DFT results

hexagonal Ir5Ca (space group P6/mmm)
functional: r²SCAN
net magnetic moment μ: 0.08 Bohr magnetons per atom

monoclinic TaAg2SbO6 (space group C2/m)
functional: r2SCAN+rVV10
net magnetic moment μ: 0.00 Bohr magnetons per atom

triclinic SnGeSi2 (space group P-1)
functional: r²SCAN
net magnetic moment μ: 0.00 Bohr magnetons per atom

MgMn2Te3 (space group P63/mcm)
functional: r2SCAN+rVV10
net magnetic moment μ: 0.00 Bohr magnetons per atom

monoclinic ScSbS3 (space group C2/m)
functional: r2SCAN+rVV10
net magnetic moment μ: 0.00 Bohr magnetons per atom

monoclinic Fe14O23H4 (space group C2)
functional: r2SCAN+U+rVV10
net magnetic moment μ: 0.00 Bohr magnetons per atom

triclinic Mo2Ni2Cl11 (space group P-1)
functional: r2SCAN+U+rVV10
net magnetic moment μ: 0.13 Bohr magnetons per atom

triclinic Be5BaP4 (space group P-1)
functional: r²SCAN
net magnetic moment μ: 0.00 Bohr magnetons per atom

monoclinic Zn2Sb2S5 (space group P2)
functional: r2SCAN+rVV10
net magnetic moment μ: 0.00 Bohr magnetons per atom

Ba3Zn3N4 (space group C2)
functional: r²SCAN
net magnetic moment μ: 0.00 Bohr magnetons per atom

triclinic RuCoO3 (space group P-1)
functional: r2SCAN+U
net magnetic moment μ: 0.20 Bohr magnetons per atom

trigonal ScSi2O6 (space group P3)
functional: r²SCAN
remark: the magnetic order is undecided
net magnetic moment μ: 0.06 Bohr magnetons per atom

IrAsP (space group P21/c)
functional: r²SCAN
net magnetic moment μ: 0.00 Bohr magnetons per atom

tetragonal Zr2Sr3O7 (space group I4/mmm)
functional: r2SCANh
net magnetic moment μ: 0.00 Bohr magnetons per atom

LaCuSiTe4 (space group P4/nbm)
functional: r2SCAN+rVV10
net magnetic moment μ: 0.00 Bohr magnetons per atom

orthorhombic CsFeI4 (cesium tetraiodoferrate(III)) (space group Pnma)
functional: r2SCAN+U+rVV10
net magnetic moment μ: 0.00 Bohr magnetons per atom

triclinic AgCu2P2 (space group P-1)
functional: r2SCAN+rVV10
net magnetic moment μ: 0.00 Bohr magnetons per atom

V6AsP (space group F4132)
functional: r²SCAN
net magnetic moment μ: 0.00 Bohr magnetons per atom

monoclinic MnAg2BaO6 (space group C2/m)
functional: r²SCAN
net magnetic moment μ: 0.00 Bohr magnetons per atom

orthorhombic NbGdSiN4 (space group Fddd)
functional: r²SCAN
remark: the magnetic order is undecided
net magnetic moment μ: 0.00 Bohr magnetons per atom

hexagonal Ni8LaSrB2 (space group P6/mmm)
functional: r²SCAN
net magnetic moment μ: 0.00 Bohr magnetons per atom

monoclinic TcCCl7 (space group C2/m)
functional: r2SCAN+rVV10
net magnetic moment μ: 0.00 Bohr magnetons per atom

monoclinic W10O3N15 (space group Cm)
functional: HSE
net magnetic moment μ: 0.00 Bohr magnetons per atom

orthorhombic CrCuF8 (space group Cmcm)
functional: r2SCAN+U+rVV10
remark: the magnetic order is undecided
net magnetic moment μ: 0.10 Bohr magnetons per atom